First-principles data

| formula | case | method | remark | result |
|---|---|---|---|---|
| Si(100)-(2×1), with one F on each dimer atom | etch step F2(g) → F (on a further Si and a further Si) + F (on the site's neighbour Si), with the surface's Si-Si parted (the first reaction of F2 near the C-Si back bond of (*Si)2(*SiF)CF; C in place of the reacting Si atom), 1.18 nm² cell | r2SCAN+rVV10 | not checked against measurements | adsorption energy E_ads before reaction (negative = exothermic) -0.17 eV; relative energy of the product (separated reactants = 0) -6.15 eV |
| H-covered Ge(110) | reaction Si3H8(g) + H* → Si2H5* + SiH4(g) (exchange with a surface group; the molecule's Si atom gives one of its own H atoms to the leaving group, and takes the surface's) at a surface Ge atom, 1.36 nm² cell | ωB97M-V//r2SCAN+rVV10 with a CCSD(T) cluster correction | not checked against measurements | E_ads before reaction (negative = bound) -0.44 eV; reaction energy from separated reactants to separated products -0.55 eV; energy change from separated reactants to products still adsorbed on the surface -0.78 eV; energy required to desorb the gaseous product 0.23 eV |
| LaF3(0001) | ligand transfer F* + Al(CH3)3 → CH3* + AlF(CH3)2, which hands CH3 to a top La atom (originally bonded to 9 F), 1.33 nm² surface cell | ωB97M-V//r2SCAN+rVV10 | not checked against measurements | E_ads before reaction (negative = bound) -1.55 eV; reaction energy with products still adsorbed, relative to the separated reactants -0.27 eV |
| 4H-polytype SiC, (0001) surface with bilayer steps, remaining dangling bonds terminated by H | reaction SiH2Cl2(g) → SiH2Cl* + Cl* (dissociative adsorption; SiH2Cl goes to the C atom and Cl to the Si atom) at an atom of a step's edge and a top atom bonded to it (bare C and bare Si), 2.62 nm² surface cell | HSE06-D3(BJ)//r2SCAN+rVV10 | not checked against measurements | E_ads before reaction (negative = bound) -0.60 eV; product energy referenced to the separated reactants -3.10 eV |
| SiO2(101) (α-cristobalite, 4.9 single silanols/nm²) | reaction O-AlMe(OiPr)* + NH2 → O-Al(OiPr)(CH2)* + NH3 (hydrogen abstraction by a radical; following O-H* + AlMe2(OiPr) → O-AlMe(OiPr)* + CH4; the grafted Al is bonded to one O and one OH of the surface), 1.63 nm² supercell | r2SCAN+rVV10 | not checked against measurements; no other adsorption site was searched | adsorption energy E_ads of the reactant (negative = exothermic) -0.08 eV |
| pristine rutile SnO2(110) | ligand transfer O* + SOCl2 → O-SOCl* + Cl*, which hands Cl to a top Sn atom (originally bonded to 5 O), 1.29 nm² surface cell | RPBE//r2SCAN+rVV10 | not checked against measurements; sensitive to the slab's thickness | E_ads before reaction (negative = bound) 0.00 eV; energy of reaction, separated reactants to product -1.16 eV |
| Si0.5Ge0.5(100)-(2×1), with one H on each dimer atom | etch step (*Ge)(*GeH)(*Si)SiH + H2O2(g) → (*Ge)(*Si)SiH(OH) + *GeH(OH) (H2O2 breaking the Si-Ge dimer bond), Si site, starting bonds (Å): H 1.49, Si 2.36, Ge 2.40, Ge 2.45, cell 1.22 nm² | r2SCAN+rVV10 | not checked against measurements; one random arrangement of the alloy | E_ads before reaction (negative = bound) -0.27 eV; energy of reaction, separated reactants to product -4.71 eV |
| hydroxylated monoclinic HfO2(001), with 7.6 bridging OH per nm² | reaction O-H* + SiMe3(NMe2) → O-SiMe3* + HNMe2 (first ligand exchange), 1.06 nm² cell | HSE06-D3(BJ)//r2SCAN+rVV10 | not checked against measurements | E_ads before reaction (negative = bound) -1.07 eV; reaction energy from separated reactants to separated products -1.18 eV; energy change from separated reactants to products still adsorbed on the surface -1.63 eV; energy required to desorb the gaseous product 0.44 eV |
| HfF4(100) + 1 HfF4 unit | ligand transfer F* + HCl → Cl* + HF, which hands Cl to the added Hf atom (originally bonded to 6 F), 1.52 nm² surface cell | r2SCAN+rVV10 | not checked against measurements | E_ads before reaction (negative = bound) -0.61 eV; reaction energy from the separated reactants to the separated products 0.26 eV; reaction energy with products still adsorbed, relative to the separated reactants -0.33 eV; E_des(product) 0.59 eV |
| adsorbate-free Ge0.875Sn0.125(001)-(2×1) with its in-plane lattice constrained to that of Ge (−1.9%) | reaction PH3(g) → PH2* + H* (dissociative adsorption) at the two atoms of one dimer (bare Ge and bare Ge), 2.56 nm² surface cell | r2SCAN+rVV10 | not checked against measurements; one random arrangement of the alloy | E_ads before reaction (negative = bound) -1.03 eV; product energy referenced to the separated reactants -1.53 eV |
| GaN(0001)-(2×2):H with N adatoms | reaction Mg(C5H5)2(g) + H* → MgC5H5* + C5H6(g) (exchange with a surface group; the molecule's C atom bonds to the surface group's H atom, and the rest of the molecule stays on the surface) at a surface N adatom, 1.05 nm² surface cell | HSE06-D3(BJ)//r2SCAN+rVV10 | not checked against measurements | E_ads before reaction (negative = bound) -1.26 eV; reaction energy from separated reactants to separated products 0.56 eV; energy change from separated reactants to products still adsorbed on the surface -0.08 eV; energy required to desorb the gaseous product 0.63 eV |
| β-Si3N4 (0001) surface with NH2 and NH densities of 6.0 and 6.0 nm⁻², respectively | reaction N-BCl2* + NH3 → N-BCl(NH2)* + HCl (co-reactant's ligand exchange; following N-H* + BCl3 → N-BCl2* + HCl; the grafted B is bonded to one NH of the surface), 1.50 nm² surface cell | ωB97M-V//r2SCAN+rVV10 with a CCSD(T) cluster correction | not checked against measurements | E_ads before reaction (negative = bound) -0.88 eV; reaction energy from separated reactants to separated products -0.09 eV; energy change from separated reactants to products still adsorbed on the surface -1.08 eV; energy required to desorb the gaseous product 0.99 eV |